## potassium copper fluoride (KCuF6) (space group C2/m, #12)
DFT (r2SCAN) results
per-atom electron population of the occupied K(3p) states: 6.0
DOS-weighted average of E − E_VBM over occupied K 3p states: -8.95 eV
per-atom electron population of the occupied Cu(3d) states: 8.4
DOS-weighted average of E − E_VBM over occupied Cu 3d states: -4.99 eV
per-atom electron population of the occupied F(2p) states: 5.5
DOS-weighted average of E − E_VBM over occupied F 2p states: -1.54 eV

## PdC10N2H10Cl2 (space group P-1, #2)
r2SCAN+rVV10 results
per-atom electron population of the occupied C(2p) states: 2.9
DOS-weighted average of E − E_VBM over occupied C 2p states: -5.11 eV
per-atom electron population of the occupied Cl(3p) states: 5.6
DOS-weighted average of E − E_VBM over occupied Cl 3p states: -1.64 eV

## KNa2AlP2 (space group Ibam)
r2SCAN+rVV10 results
per-atom electron population of the occupied K(3p) states: 6.0
DOS-weighted average of E − E_VBM over occupied K 3p states: -14.72 eV
per-atom electron population of the occupied Al(3p) states: 1.9
per-atom electron population of the occupied P(3p) states: 4.4
DOS-weighted average of E − E_VBM over occupied P 3p states: -1.60 eV

## intermetallic V5Ru6Pt (space group Immm, #71)
DFT (r2SCAN) results
shear modulus: 98.1 GPa
E: 263 GPa
Poisson's coefficient ν: 0.34
ρ: 10.8 g/cc
incompressibility K: 274 GPa
universal anisotropy index A^U: 0.41

## intermetallic ZrRhPdAl (space group I-4m2, #119)
DFT (r2SCAN) results
EFG V_zz (Zr): 0.36 ×10²¹ V/m²
η_Q(Zr): 0.00
unsigned quadrupole coupling constant (QCC) of Zr: 1.51 MHz
highest nuclear quadrupole resonance frequency of zirconium: 0.454 MHz
EFG V_zz (Rh): -6.28 ×10²¹ V/m²
η_Q(Rh): 0.00

## Zr8C2N3 (space group C2/m)
DFT (r2SCAN) results
V/N: 15.3 Å³/atom

## SrRuO4Cl (space group P-1)
DFT (r2SCAN) results
local magnetic moment on Ru: 0.38 μ_B

## intermetallic CaYAu4Zn2 (space group P4/mmm, #123)
DFT (r2SCAN) results
mean Bader charge on calcium atoms: 1.40 e
mean Bader charge on yttrium atoms: 1.81 e
mean Bader charge on gold atoms: -0.96 e
mean Bader charge on zinc atoms: 0.32 e

## intermetallic Y4AgAl (space group P4/mmm, #123)
DFT (r2SCAN) results
enthalpy of formation: -0.24 eV/atom

## potassium sodium thallium oxide (K2Na3TlO4) (space group Pnnm, #58)
DFT (r2SCAN) results
EFG V_zz (Tl): -13.1 ×10²¹ V/m²
η_Q(Tl): 0.98

## Na2Nb4O11 (space group R-3c)
DFT (r2SCAN) results
effective mass of electrons: 2.00 m_e

## TiPdPtIn (space group F-43m)
DFT (r2SCAN) results
mean Ti Bader volume: 10.0 Å^3
mean Pd Bader volume: 18.4 Å^3
mean Pt Bader volume: 22.2 Å^3
mean In Bader volume: 15.3 Å^3

## C9H10N4O2S (space group P-1, #2)
r2SCAN+rVV10 results
effective mass of electrons: 9.20 m_e

## intermetallic Ni2TiIn (space group P4/mmm, #123)
DFT (r2SCAN) results
V/N: 14.3 Å³/atom

## sodium aluminum vanadium fluoride (Na2AlVF7) (space group Imma, #74)
r2SCAN+U results
convex hull distance ΔE_hull: 14 meV atom⁻¹
ρ: 3.19 g/cc

## MnMgLa2Sr2O8 (space group C2/m, #12)
r2SCAN+U results
46 component of the elastic stiffness tensor in Voigt notation: -0.8 GPa